First-principles data

the gas-phase ion-pair formation e⁻ + SiHMe(OEt) → SiHMe⁻ + OEt⁺ (rearranged) + e⁻ was studied in B2GP-PLYP-D3(BJ)//ωB97X-D3(BJ) (remark: not checked against measurements), where its thermochemical threshold energy at 0 K equals 9.45 eV. Within r2SCAN+rVV10, polar o-ZrO₂ with 6.25% of the cations replaced by Ba and 3.12% of the O sites left vacant as compensation (stress-free, one quasi-random Zr30Ba2O62 cell) is found to have a mean Bader charge of Ba of 1.54 e, a mean Bader charge of Zr of 2.68 e and a mean Bader charge of O of -1.34 e. Within r2SCAN on r2SCAN+rVV10 geometries, one Ar atom in amorphous SiCN:H with a hydrogen content of 21 at.% (simulation cell Si₄₆N₃₂C₂₆H₂₈) (remark: not checked against measurements; the glass is a bond-switching model) is found to have a solution energy at the lowest site (from the free gas, negative if bound, median over 5 cells) of 0.06 eV. Within RPBE, the Σ15 (5-12)[11-2] symmetric tilt grain boundary in bcc W (remark: not checked against measurements) is found to have a work of separation of 4.53 J/m². Within r2SCAN+rVV10, Ca/Ta co-substituted wurtzite GaN with cation-site fractions of 25% Ca and 12.5% Ta (stress-free, one quasi-random Ga30Ca12Ta6N48 cell) is found to have a mean Bader charge of Ga of 1.62 e, a mean Bader charge of Ta of 2.47 e, a mean Bader charge of Ca of 1.45 e and a mean Bader charge of N of -1.68 e. a freestanding rutile-type SnO₂ (P42/mnm) nanosheet with (101) faces and a thickness of 6 cation layers (with 1 × (O added as a peroxide) on each face per 27 Å² cell) was studied in r2SCAN+rVV10 (remark: not checked against measurements), where its mean bond length of O bound to 2 cations (at the surface) equals 1.97 Å, its mean Bader charge of O bound to 2 cations (at the surface) equals -1.21 e, its mean bond length of O bound to 3 cations (at the surface) equals 2.09 Å, its mean Bader charge of O bound to 3 cations (at the surface) equals -1.27 e, its mean bond length of peroxide O bound to 1 cation (at the surface) equals 2.01 Å and its mean Bader charge of peroxide O bound to 1 cation (at the surface) equals -0.53 e. dissociative electron capture by gaseous SiF(OH) to give Si(OH)⁻ and atomic fluorine was studied in CCSD(T)//ωB97X-D3(BJ) (remark: not checked against measurements), where its thermochemical threshold energy at 0 K equals 6.12 eV. Within LC-ωPBE-D3(BJ)/SMD//B3LYP-D4 with no outer waters and a literature proton hydration energy, [Cu(C₂H₇NO)(H₂O)₂]⁺ = [Cu(C₂H₇NO)(OH)] + H₂O + H⁺ (aqueous) (ligand, in any protonation state: ethanolamine) (remark: the same calculation in ωB97M-V/SMD missed its lab check; the method's mean absolute error on like measurements is 4.1 log units) is found to have a pKa at 25 °C of 7.3.